Computed values

[r2SCAN] Hg₂SnSiBi₄ (space group I4̄): lattice constant a = 6.690 Å, lattice constant c = 12.95 Å, density = 7.931 g/cm³, mean distance to the nearest neighbour = 2.789 Å, mean distance from Hg to its 4 nearest neighbours = 2.913 Å